Simulation summary

Task: estimate the PBEsol on HSE06 geometries result for the complex formed by an O substitutional on N and a Si substitutional on B in cubic boron nitride (charge +1, spin 1/2, about Cs symmetry, nucleus: B with 4 N at 1.53 to 1.57 Å, 2.51 Å from the atom with the most spin, mean of 2 alike) (remark: this charge is never the stable one).
Answer: ¹¹B Fermi contact term A_iso 9.47 MHz, dipolar hyperfine coupling T of ¹¹B (A∥ = a_iso + 2T) 0.79 MHz, ¹¹B nuclear quadrupole coupling eQV_zz/h 0.47 MHz and Voronoi atomic spin population ρ 0.018 electrons

Task: estimate the HSE06 on r²SCAN geometries result for an H atom (neighbours Zn at 1.64 Å (which has 3 O), Zn at 1.65 Å (3 O); nearest O at 2.45 and 2.72 Å) at interstitial H (charge -1; as H on metal; nearest metals Zn at 1.6 Å, Zn at 1.7 Å, In at 3.3 Å, Zn at 3.5 Å and In at 3.6 Å) in amorphous In-Zn mixed oxide with a molar In-to-Zn ratio of 1:1 (remark: such values missed their lab check, which had only other elements; a learned potential made the glass; usually not the lowest form at this charge; the sign means little, as η is near 1).
Answer: ²H QCC (C_Q) -0.051 MHz and electric-field-gradient (EFG) asymmetry η 1

Task: estimate the r²SCAN+rVV10 result for a hexagonal wurtzite Zn₀.₆₇Mg₀.₃₃O(0001) slab between the N-terminated (111) surfaces of two VN electrodes shorted together (film thickness 8 cation planes, less abundant cation ordered in zigzag chains, rock-salt-structured VN strained in-plane to match the film, atomically sharp interfaces, single-domain state) (remark: not checked against measurements; an electrode reconstructed).
Answer: E⊥ in the film (normal to the film plane, negative if opposing P) 2.7 MV/cm

Task: estimate the DFT-r2SCAN result for diffusion of the interstitial O along the Σ7 (321)[-111] symmetric tilt grain boundary in CsCl-type RuAl (remark: not checked against measurements).
Answer: migration energy barrier in the [1̄11] direction 1.04 eV, migration energy barrier in the [14̄5] direction 1.73 eV, lowest activation energy for migration along the boundary minus that in the bulk -0.56 eV and migration barrier in the easiest direction minus the bulk's, plus the segregation energy -1.55 eV

Task: estimate the r²SCAN on r²SCAN+rVV10 geometries result for an N atom (in H3N2; bonded to H and N, and to Ti of the surface; accepting an H bond from O) of the adsorbed product of the step N2H4 → NHNH2* + H* (N2H4 dissociates at a bond to H) on bare r-TiO₂(110) (rutile phase) (at a coverage of 0.87/nm²) (remark: the product may have lower forms).
Answer: ground-state q_Bader(N) -0.85 e, q_Bader(N) with the core hole (hole charge included) -0.86 e and Bader electrons gained by the adsorbate upon core-hole creation (overestimates the charge transfer) 0.43

Q: What does DFT-r2SCAN give for the recoil ejection of Cl from the surface of (111) surface of aluminum, initially bare, with 14.5 chlorine atoms added per square nanometer (Cl knocked outward at 0° to the surface normal, no atom higher, 1 Cl-Al bond to the substrate, 0.83 nm² supercell at 0 K)?
A: The pre-recoil Cl–Al bond distance between the kicked species and the surface is 2.08 Å, the pre-kick Bader charge of the kicked Cl is -0.80 e and the pre-recoil average Bader net charge of the aluminum atoms bonded to it is 2.37 e.

Q: What does DFT-r2SCAN give for P on Te's site next to interstitial H in zinc-blende CdTe (space group F-43m) (charge 0, C3v symmetry, local vibrational mode: the 2nd highest of 4, a bend or wag of H across its bond to P, 2-fold degenerate) (remark: the structure may be metastable in r2SCAN)?
A: The Δω_harm (H→D at the defect) is -125.3 cm^-1 and the harmonic isotopic frequency ratio ω_H/ωD (D substituted for the H atom of the defect) is 1.336.

Task: estimate the r²SCAN+rVV10 result for a threefold-coordinated In atom (two As neighbors, one O neighbor, one dangling bond) near the HfO₂/In-terminated InAs(001) interface (0.3 Å into the InAs from interface 1, the upper cation-terminated (001) face of InAs against HfO2, total charge 0, reaction: among the atoms of In• + HF, a step that breaks As-In and F-H and forms As-H) (remark: one path at one site in one model; a more direct path may be much lower; not checked against measurements).
Answer: TS energy referenced to the separated reactants, neutral dangling bond and gas-phase HF 0.04 eV

Q: What does rev-vdW-DF2//r²SCAN+rVV10 give for the reaction Si-H* + SiH2(NHtBu)2 → Si-NHtBu* + SiH3(NHtBu) (ligand's swap with surface hydrogen) on dimerized silicon (100)-(2×1) with one Si–H bond per dimer atom (cell area 1.18 nm²) (remark: not checked against measurements)?
A: The energy change on reactant adsorption (adsorbed minus separated) is -0.60 eV, the reaction energy from separated reactants to separated products is 0.01 eV, the ΔE_rxn from separated reactants to products still adsorbed on the surface is -0.43 eV and the energy required to desorb the gaseous product is 0.43 eV.

Q: What does ωB97M-V/SMD//B3LYP-D4 give for the fourth transition state (TS4) of H₂PO₄⁻ attack on the Si-N bond of the silicon nitride model cluster Si(NH₂)F₂-N(SiH₃)₂ in water (3 further explicit waters, etchant at 1 mol/L, associative path; at this point: H transfer)?
A: The Wiberg index of the scissile Si–N bond to the leaving group is 0.62, the partial charge on the central Si from IAO population analysis is 1.84 e and the IAO-derived partial atomic charge on the N being displaced is -1.32 e.

Q: What does r²SCAN+rVV10 give for one Br atom on free-standing monolayer H-phase MoS₂ with the closest cross-face pair of S vacancies (at the landing position)?
A: The guest–midplane distance is 1.92 Å, the net atomic charge of Br from Bader analysis is -0.38 e, the site-projected magnetic moment of Br inside its PAW sphere is 0.01 Bohr magnetons, the minimum interatomic distance d_min between guest bromine and the sheet's molybdenum is 2.57 Å, the largest sheet-atom displacement is 0.25 Å and the net spin moment is 1 Bohr magnetons.

Q: What does DD-PBE0 on HSE06 geometries give for a Cu substitutional on Ga in GaP (gallium(III) phosphide) (charge state 0, S = 1, approximately C_3v symmetry) (remark: sensitive to the k-mesh)?
A: The total spin population on the Cu atoms is 0.35 electrons, the total spin population on the Ga atoms is 0.20 electrons and the total spin population on the P atoms is 1.45 electrons.

Q: What does DFT-r2SCAN give for a Ni substitutional on Al in ordered Ga₀.₂₅Al₀.₇₅P (space group P4̄3m) (alloy with ordered site occupancies)?
A: The unpaired electron count at charge 0 is 3, the unpaired electron count at charge -1 is 2, the unpaired electron count at charge -2 is 1, the local magnetic moment on the Ni atom in charge state 0, within its PAW sphere is 1.33 Bohr magnetons, the local magnetic moment on the Ni atom in charge state -1, within its PAW sphere is 1.20 Bohr magnetons and the local magnetic moment on the Ni atom in charge state -2, within its PAW sphere is 0.72 Bohr magnetons.

Task: estimate the RPBE on r²SCAN geometries result for Zn_Ta substitutional defect in amorphous Ru₅₀Ta₅₀ (mean value over the sites sampled) (remark: the same calculation in r2SCAN missed its lab check; a learned potential made the glass; only 2 sites gave a value; sites were chosen for an easy hop of the host's atom).
Answer: ΔQ relative to Ta self-diffusion (ΔEm − Eb, vacancy mechanism, Eb > 0 for attraction) -0.60 eV

Task: estimate the r²SCAN on r²SCAN+rVV10 geometries result for an N atom (in C8H24N4Ta; bonded to 2 C and Ta; one of 2 alike) of reacted Ta(NMe2)5 (split into C8H24N4Ta (on Al and N) and C2H6N (on Al)) on pristine AlN (101̄0) facet (at a coverage of 0.59/nm²) (remark: other products may be lower).
Answer: ground-state q_Bader(N) -1.25 e, q_Bader(N) with the core hole (hole charge included) -1.19 e, Bader electrons gained by the adsorbate upon core-hole creation (overestimates the charge transfer) 0.31 and initial-state ΔBE(N 1s) range across like atoms (max − min) 0.09 eV

Task: estimate the TASK result for an O vacancy near the interface of orthorhombic Hf₀.₅Zr₀.₅O₂(100) on amorphous Al₂O₃ (a-Al₂O₃ side, 0.1 Å from interface 2, local coordination 2 Al + 1 Hf + 1 Zr) (remark: one site in one model; the same calculation in HSE06 missed its lab check).
Answer: effective correlation energy U_eff at charge state 0 0.79 eV

Task: estimate the PBEsol on HSE06 geometries result for the complex formed by a N substitutional on O and an Y substitutional on Hf in HfSiO₄ (hafnium orthosilicate) (space group I4₁/amd) (0 charge state, spin-1, near-Cs symmetry).
Answer: total spin population on the Hf atoms -0.01 electrons, total spin population on the N atoms 1.51 electrons, total spin population on the O atoms 0.48 electrons, total spin population on the Si atoms 0.00 electrons and total spin population on the Y atoms 0.01 electrons

Task: estimate the DFT-r2SCAN result for diffusion of the interstitial H along the (111) twin boundary in MnP-type NiSi (remark: not checked against measurements).
Answer: migration energy barrier in the [11̄0] direction 0.95 eV, activation energy for in-plane migration normal to [11̄0] 0.95 eV, lowest activation energy for migration along the boundary minus that in the bulk 0.68 eV and migration barrier in the easiest direction minus the bulk's, plus the segregation energy -0.13 eV

Q: What does DFT-HSE06 give for an interstitial H atom near the interface of an Al₂O₃ layer on Si(001) (0.5 Å into the amorphous Al2O3 from interface 1, the upper (001) face of Si against Al2O3, bonded to 1 O at charge +1, bonded to 1 Al at charge -1, Fermi level at the VBM of Si, against H2 molecules) (remark: one site in one model; its depth differs with its charge; not checked against measurements)?
A: The formation energy, charge state +1 is -0.40 eV.

Task: estimate the G0W0@ωB97X-D3(BJ)//ωB97X-D3(BJ) result for gaseous RuBr2(CO)3 (name: dibromotricarbonylruthenium) (remark: not checked against measurements).
Answer: binding energy of the occupied level numbered 1 from the HOMO, degenerate sets counted once 9.4 eV, binding energy of the occupied level numbered 2 from the HOMO, degenerate sets counted once 9.4 eV, binding energy of the occupied level numbered 3 from the HOMO, degenerate sets counted once 10.1 eV, binding energy of the occupied level numbered 4 from the HOMO, degenerate sets counted once 11.2 eV, binding energy of the occupied level numbered 5 from the HOMO, degenerate sets counted once 11.4 eV and binding energy of the occupied level numbered 6 from the HOMO, degenerate sets counted once 11.9 eV

Q: What does r²SCAN+rVV10 with HSE06 band edges give for I on Sb's site in zinc-blende GaSb (space group F-43m) (with the pure elements as reservoirs) (remark: an unsure finite-size correction; not checked against measurements)?
A: The formation energy (EF = Eg/2) is 1.40 eV and the q minimizing the formation energy E_f(q) at EF = Eg/2 above the VBM is 2 e.

Q: What does LAK on r²SCAN geometries give for an O atom (bonded to 1 In, 1 Ga and 1 Zn; 3.72 Å from the defect) at an O vacancy holding one H (charge -1; as H on metal; the missing O was bonded to 2 In and 1 Ga; nearest metals Ga at 2.0 Å, In at 2.4 Å, In at 2.4 Å, Zn at 3.1 Å and Ga at 3.1 Å) in amorphous In-Ga-Zn oxide (In:Ga:Zn = 2:1:3) (remark: such values missed their lab check; a learned potential made the glass; it may ionize in a larger cell; metals trap two of the electrons, and in HSE06 such forms are almost never as stable as charge +1; includes a lasting rearrangement of the glass)?
A: The ¹⁷O quadrupolar coupling constant C_Q is 4.23 MHz.

Task: estimate the r²SCAN+rVV10 result for an unsupported (1̄11) nanosheet comprising 6 cationic layers of m-Hf₀.₅Zr₀.₅O₂ (P21/c) (layer-ordered Hf/Zr, no adsorbates, 1 Ca on Hf sites with 1 O vacancy per 44 Å² cell, dopants in the middle layers) (remark: not checked against measurements).
Answer: mean Δ bond vector, doped vs undoped, cation layer 1 from the surface, symmetrized over both faces 0.07 Å, mean Δ bond vector, doped vs undoped, cation layer 2 from the surface, symmetrized over both faces 0.10 Å and mean Δ bond vector, doped vs undoped, cation layer 3 from the surface, symmetrized over both faces 0.27 Å

Q: What does r²SCAN with semicore states give for a Zn atom (bonded to 4 O at 1.95 to 2.09 Å) in amorphous Ga-Zn mixed oxide with a molar Ga-to-Zn ratio of 1:5 (melt-quench model no. 4, without defects) (remark: such values missed their lab check; a learned potential made the glass; the sign means little, as η is near 1)?
A: The ⁶⁷Zn NQCC (C_Q) is 8.6 MHz.

Q: What does r²SCAN+rVV10 give for the reaction O-Zr(NEtMe)3* + NH2 → O-Zr(NEtMe)2(NMeCHMe)* + NH3 (hydrogen abstraction by a radical; following O-H* + Zr(NEtMe)4 → O-Zr(NEtMe)3* + HNEtMe; the grafted Zr is bonded to one O and one OH of the surface) on SiO₂(101) (α-cristobalite, 4.9 single silanols/nm²) (cell area 1.63 nm²) (remark: the saddle may be that of another motion)?
A: The ZPE contribution to Ea (from the adsorbed state) is -0.01 eV and the vibrational zero-point contribution to the saddle-point energy relative to the reactants at infinite separation is 0.04 eV.

Task: estimate the r²SCAN on HSE06 geometries result for a Hg substitutional on Sn in rutile stannic oxide (charge 0, spin 1, about D2h symmetry, nucleus: Hg with 6 O at 2.13 to 2.17 Å, part of the defect and with the most spin) (remark: the isotropic part lacks core polarization).
Answer: Fermi contact hyperfine coupling of ¹⁹⁹Hg -1102 MHz and anisotropic ¹⁹⁹Hg hyperfine constant b (A∥ = a + 2b) -15.8 MHz

Q: What does HSE06 on r²SCAN geometries give for an In atom (bonded to 5 O; to 6 O without the defect; 2.52 Å from the defect) at an O vacancy (charge +2; the missing O was bonded to 4 In; nearest metals In at 2.4 Å, In at 2.4 Å, In at 2.5 Å, In at 2.6 Å and Zn at 3.7 Å) in amorphous In-Zn mixed oxide with a molar In-to-Zn ratio of 5:1 (remark: such values missed their lab check, which had only other elements; a learned potential made the glass)?
A: The ¹¹⁵In quadrupolar coupling constant C_Q is 311 MHz.

Task: estimate the RPBE//rev-vdW-DF2 result for the decomposition step of surface-bound cyclic CH₂CH₂CH₂CH₂CH to cyclic CH₂CH₂CH₂CHCH plus adsorbed H on Ir(100).
Answer: activation energy (Ea) relative to the adsorbed reactant state 0.32 eV

Task: estimate the DFT-r2SCAN result for an In atom (with a share of the trapped electrons; neighbours O at 2.07, 2.18, 2.28 and 2.38 Å; nearest metal Ga at 2.72 Å; 1.48 Å from the defect) at an O vacancy holding one H (charge -1; as H on metal; the missing O was bonded to 1 In and 3 Ga; nearest metals In at 1.5 Å, Ga at 1.7 Å, Ga at 2.1 Å, Ga at 2.7 Å and Ga at 3.0 Å) in amorphous In-Ga oxide (In:Ga = 1:1) (remark: a learned potential made the glass; metals trap two of the electrons, and in HSE06 such forms are almost never as stable as charge +1; includes a lasting rearrangement of the glass).
Answer: Δns in the atomic sphere relative to the same atom without the defect 0.19

Task: estimate the PBE0-D3(BJ)//ωB97X-D3(BJ) result for the precursor complex in the gas-phase ligand metathesis of PtF₆ with BCl₃ giving PtClF₅ and BCl₂F (triplet state) (remark: not checked against measurements; strong spin-orbit coupling is left out).
Answer: 298 K enthalpy referenced to the isolated reactants -94.3 kJ/mol

Q: What does PBEsol on r²SCAN geometries give for P_Ta substitutional defect in amorphous TaB₂ (mean value over the sites sampled) (remark: not checked against measurements; a learned potential made the glass; sites were chosen for an easy hop of the host's atom)?
A: The Em into a neighbouring V_Ta is 0.50 eV.

Q: What does RPBE//r²SCAN+rVV10 give for the reaction Al(NH2)* + F* + NH3(g) → Al(NH2)2* + HF(g) at the added Al atom (originally bonded to 5 F) on α-AlF₃(011̄2) with a single AlF₃ ad-unit (1.92 nm² supercell) (remark: not checked against measurements)?
A: The reaction energy ΔE for taking up the ligand is 0.50 eV.